- low-density amorphous structure of InGaZnO$_4$ at 4.75 grams per cubic centimetre, H atom (neighbours Zn at 1.71 Å (which has 3 O), Zn at 1.86 Å (3 O); nearest O at 2.61 and 2.64 Å) at an O vacancy holding two H (charge 0; as two H on metals; the missing O was bonded to 1 In and 3 Zn; nearest metals Zn at 1.9 Å, In at 2.0 Å, Zn at 2.1 Å, Zn at 2.9 Å and Zn at 3.1 Å): LAK on r²SCAN geometries (remark: such values missed their lab check, which had only other elements; a learned potential made the glass) quadrupole coupling C_Q of ²H 0.031 MHz, field-gradient asymmetry η 0.85